Calculations on CsReF6 (R-3) with r2SCAN meta-GGA yield a mean Bader atomic volume of cesium of 35.5 Å^3, a mean Bader atomic volume of rhenium of 10.1 Å^3 and a mean Bader atomic volume of fluorine of 16.3 Å^3.

Calculations on Cs₃NaPb₂F₉ (P3̄m1) with r2SCAN meta-GGA yield a mean Bader atomic volume of cesium of 34.8 Å^3, a mean Bader atomic volume of sodium of 8.3 Å^3, a mean Bader atomic volume of lead of 18.4 Å^3 and a mean Bader atomic volume of fluorine of 16.8 Å^3.